Relaxed structures from a DFT study of the reaction SiHCl3* → SiCl3* + H* on Si-terminated NbSi2(10-12) precovered with 5.2 I per nm²

They can include metastable forms and reference structures, such as a clean host or a free molecule. Learned potentials proposed many of the starting structures, and made any amorphous part.

A slab (I8Nb27Si60), relaxed in rev-vdW-DF2 with the first 45 atoms held:
95
Lattice="14.3393 0 0 -4.658 10.7008 0 0 0 25" pbc="T T F"
Si 10.837 1.617 6
Si 6.56 2.243 6.037
Si -0.275 5.184 6
Si 9.787 5.81 6.037
Si 2.952 8.751 6
Si -1.325 9.377 6.037
Si 13.782 0.504 6.487
Si 2.67 4.071 6.487
Si 5.897 7.638 6.487
Nb 8.364 0.541 6.881
Si 4.105 1.081 6.863
Nb 11.592 4.108 6.881
Si 7.332 4.648 6.863
Nb 0.479 7.674 6.881
Si 10.559 8.215 6.863
Nb 0.284 2.986 7.313
Nb 3.511 6.553 7.313
Nb 6.738 10.12 7.313
Nb 1.702 0.082 7.744
Nb 4.929 3.648 7.744
Nb 8.156 7.215 7.744
Si 9.119 3.031 7.763
Si -1.993 6.598 7.763
Si 1.234 10.165 7.763
Si 12.238 1.901 8.138
Si 1.126 5.468 8.138
Si 4.353 9.035 8.138
Si 6.803 2.023 8.588
Si 2.526 2.649 8.626
Si 10.03 5.59 8.588
Si 5.753 6.216 8.626
Si -1.082 9.157 8.588
Si 8.981 9.783 8.626
Si 9.748 0.911 9.076
Si -1.364 4.478 9.076
Si 1.863 8.045 9.076
Nb 4.331 0.947 9.47
Si 0.071 1.487 9.451
Nb 7.558 4.514 9.47
Si 3.298 5.054 9.451
Nb 10.785 8.081 9.47
Si 6.525 8.621 9.451
Nb 10.589 3.393 9.901
Nb -0.523 6.96 9.901
Nb 2.704 10.526 9.901
Nb 12.015 0.505 10.285
Si 5.095 3.434 10.323
Nb 0.9 4.069 10.288
Si 8.325 7 10.322
Nb 4.123 7.628 10.281
Si -2.792 10.567 10.326
Si 8.226 2.292 10.707
Si 11.451 5.865 10.703
Si 0.336 9.431 10.706
Si 12.839 3.071 11.148
Si 1.725 6.635 11.147
Si 4.945 10.183 11.123
Si 2.688 2.411 11.241
Si 5.914 5.979 11.24
Si 9.14 9.544 11.237
Si 5.726 1.312 11.742
Si 8.967 4.877 11.743
Si -2.15 8.444 11.749
Nb 0.276 1.388 11.992
Nb 3.504 4.955 11.993
Nb 6.733 8.515 11.999
Si 10.489 1.861 12.185
Si -0.64 5.425 12.175
Si 2.597 8.995 12.181
Nb 3.347 0.207 12.442
Nb 6.578 3.776 12.438
Nb 9.807 7.339 12.435
Nb 11.235 4.384 12.838
Nb 0.119 7.945 12.841
Si 12.297 0.37 12.906
Nb 7.985 0.831 12.866
Si 1.159 3.928 12.909
Si 4.364 7.45 12.911
Si 4.217 2.76 13.112
Si 7.457 6.315 13.101
Si -3.677 9.886 13.111
Si 8.915 3.131 13.514
Si -2.203 6.685 13.513
Si 5.281 10.016 13.527
Si 1.02 10.239 13.515
Si -1.09 2.909 13.734
Si 2.079 6.413 13.735
I 3.146 1.53 15.109
I 6.398 5.086 15.118
I 9.582 8.641 15.125
I 6.898 0.475 15.587
I 10.17 4.039 15.561
I -0.962 7.596 15.559
I -0.671 2.263 16.169
I 2.541 5.808 16.174
